Computed values

Task: estimate the PBE result for monoclinic AlNbO4 (C2/m).
Answer: volume per atom 12.1 A^3/atom

Task: estimate the PBE result for In5AlP6 (P3m1) (remark: doubtful).
Answer: heat of formation -0.28 eV atom⁻¹